At the HSE06 hybrid DFT level, a (101̄1)-oriented surface of Ti₄C (titanium carbide) (R3̄m, no. 166) (7.7-Å-thick slab) (remark: doubtful: it includes the strain energy of another functional's geometry) shows a surface energy of 2.30 J/m2.

According to vdW-DF2, ZrSn₂Te₂Se₄ (Cm, no. 8) has a density of states within about 0.4 eV of the Fermi level of 0.343 states/eV per atom.

At the rev-vdW-DF2 level, a (001)-oriented surface of intermetallic YAl (Cmcm, no. 63) (4.4-Å-thick slab) shows a work function of 3.55 eV.

According to DFT-LDA, a (112̄0)-oriented surface of ZnSe (zinc selenide) (R3m, no. 160) (4.0-Å-thick slab) has a calculated smallest direct gap of 3.041 eV. As measured, bulk ZnSe (F-43m) has a band gap of 2.82 eV.

According to DFT (PBEsol), intermetallic Nb₄WAl (C2/m, no. 12) has a density of states within about 0.4 eV of the Fermi level of 0.954 states/eV per atom.

At the r2SCAN meta-GGA level, ordered CaZn₀.₅Cd₀.₅As₀.₅P₀.₅ (Pm, no. 6) shows a hole mass (harmonic mean over directions) of 0.726 m_e and an energy of mixing from Ca2ZnCdP2 and Ca2ZnCdAs2 in the P2/m structure of 3.101 meV/atom.

At the r2SCAN meta-GGA level, intermetallic Ta₂Ru₃Rh₃ (Pm, no. 6) shows a formation energy of -0.41 eV/atom.

According to r2SCAN meta-GGA, the (110) surface of BaMg3Ga2 (C2/m) (8.8 Å film) has a surface energy of 0.87 J/m2.

According to r2SCAN+D3(BJ), a (100)-oriented surface of intermetallic Ba₃Au₄ (Immm, no. 71) (10.9-Å-thick slab) has a density of states within about 0.2 eV of the Fermi level of 0.625 states/eV per atom.

At the DFT (PBEsol) level, intermetallic V₄Co₅RhPt₂ (Cm, no. 8) (remark: doubtful: it relaxed to a cell whose proportions differ from the given one's by over 8%) shows a formation energy of -0.28 eV/atom.

At the rMS-RPBEl level, Ge3Si2C (I-4m2) shows a density of states within about 0.4 eV of the Fermi level of 0.052 states/eV per atom.

According to DFT (PBEsol), intermetallic Pt₉CuZn₂ (P4/mmm, no. 123) has a density of states within about 0.4 eV of the Fermi level of 0.760 states/eV per atom.

According to HSE06 hybrid DFT, a (112̄0)-oriented surface of MgTiN₂ (magnesium titanium nitride) (R3̄m, no. 166) (7.5-Å-thick slab) has a mean distance to the nearest neighbour of 2.010 Å, a distance between the film's outermost nuclei of 5.983 Å and a shortest distance between two atoms of 1.918 Å.

At the r2SCAN meta-GGA level, Ga substituting for Al in Ti3Co4Al (P4/mmm) (1 in 4) shows a lattice constant a of 4.175 Å, a lattice constant c of 5.898 Å, a mean distance from the doped site to its 8 nearest neighbours of 2.576 Å and a change in volume per atom of -0.042 %.

At the r2SCAN meta-GGA level, Al replacing As (AlAs) (site 1 of 2) in La₅As₄S (Fmmm, no. 69) (substituted fraction x = 1/12) shows a density of states within about 0.4 eV of the Fermi level of 0.286 states/eV per atom.

At the N12 level, a (112̄0)-oriented surface of intermetallic BaPdNiZn (R3m, no. 160) (6.5-Å-thick slab) shows a work function of 2.74 eV.